{"formula": "SnC", "sg": "P-6m2", "xc": "r2SCAN meta-GGA", "remark": "doubtful: it includes the strain energy of another functional's geometry", "energy relative to the Imm2 structure [meV/atom]": 590.4}